Computed values

[r2SCAN+rVV10] a Si dangling bond (backed by two Si and one O) near the interface of Al2O3 on Si(001), 0.6 Å into the Si from interface 1, the upper (001) face of Si against Al2O3, total charge 0, reaction: Si• + HF → Si-F + H (remark: one path at one site in one model; the released atom ends up bonded, not free; not checked against measurements): reaction energy, ΔE = -0.23 eV
[DFT-r2SCAN] cubic Si (space group Fd-3m, cubic), Ta interstitial at the interstitial-type Frank partial dislocation, Burgers vector 1/3⟨111⟩, line along ⟨110⟩, fault plane (111), core structure: 5/7 ring, with every atom fourfold, one defect per 15.4 Å of line (remark: this method missed its lab check): binding energy to the dislocation in charge state 0 (positive = attractive) = 1.46 eV, binding energy to the dislocation in charge state +1 (positive = attractive) = 1.44 eV
[HSE06 ΔSCF on r2SCAN geometries] α-quartz SiO2 (space group P3_221, trigonal), complex of substitutional Mg on the Si site and substitutional Sn on the Si site (Mg_Si–Sn_Si), charge -2, atom: Sn with 4 O at 1.87 to 1.96 Å, part of the defect (remark: such values missed their lab check, which had only other elements): ΔEB(Sn 3d) relative to Sn_Si (q = 0) = -2.39 eV
[LAK with a full core hole on r2SCAN geometries] reduced-density amorphous InGaZnO4 (ρ = 5.53 g cm⁻³), O atom (of a hydroxyl; neighbours Ga at 1.95 Å (which has 4 O), Zn at 2.07 Å (5 O), Zn at 2.36 Å (5 O); H at 0.968 Å; 0.97 Å from the defect) at interstitial H (charge +1; as a hydroxyl; nearest metals Ga at 2.3 Å, Zn at 2.6 Å, Zn at 2.9 Å, Zn at 3.6 Å and Zn at 3.6 Å) (remark: such values missed their lab check; a learned potential made the glass; includes a lasting rearrangement of the glass): shift in the O K-edge absorption threshold with respect to the same atom without the defect = 1.20 eV, ΔE_centroid (O K-edge XAS, relative to the same atom without the defect) = 0.58 eV